DFT results

HSE06 predicts that chromium at the zirconium position (CrZr) in monoclinic ZrO$_2$ (P2$_1$/c) (charge 0, spin 1, about C1 symmetry, nucleus: Zr with 7 O at 2.04 to 2.28 Å, 3.1 Å from the atom with the most spin) (remark: hardly checked against measurements for such a metal; the isotropic part lacks core polarization) has a b(⁹¹Zr) (axial hf coupling, A∥ = a + 2b) of -0.86 MHz.